Simulation summary

When Zr on Dy's site in Cs3Tb2DyS6 [C2/m] (in the growth that favours it most) is calculated with r²SCAN+rVV10 with HSE06 band edges (remark: further charges may be stable), the formation energy at the VBM for charge state +1 is -2.01 eV, the formation energy at the VBM for charge state 0 is 0.49 eV, the formation energy at the VBM for charge state -1 is 3.65 eV and the formation energy at the VBM for charge state -2 is 7.39 eV. We ran r²SCAN+rVV10 with HSE06 band edges on Te-site F in kesterite-type Cu2ZnGeTe4 (in the growth that favours it most) and found that its formation energy at the VBM for charge state -1 is 2.05 eV. When Mg on Al's site in LaAlO3 [Cmcm] (site 4c at 0 0.41 0.25, in the growth that favours it most) is calculated with r²SCAN with HSE06 band edges (remark: further charges may be stable), the formation energy at the VBM for charge state +1 is 2.05 eV, the formation energy at the VBM for charge state 0 is 2.01 eV and the formation energy at the VBM for charge state -1 is 3.30 eV. When a vacant Mo site in beta-MoSi2 [No. 180] (in the growth that favours it most) is calculated with r²SCAN with HSE06 band edges, the formation energy at the VBM for charge state -4 is 2.71 eV.